DD-PBE0 gives interstitial H in amorphous In2O3 (in cells of 150 atoms) (Fermi level at the conduction band minimum, against ½H2) (remark: a learned potential made the glass; not checked against measurements) a standard deviation of the formation energy over sites, charge state +1 of 0.26 eV and a standard deviation of E$_{form}$ across sites for q = -1 (only the hydride included at q = -1) of 0.38 eV.